Ra<sub>2</sub>CrTaO<sub>6</sub> (Fm-3m) by HSE06 -> theoretical least direct gap 4.18 eV, density 9.61 g/cm³
Cu2Be3Se4 (P-4m2) by HSE06 -> theoretical least direct gap 2.63 eV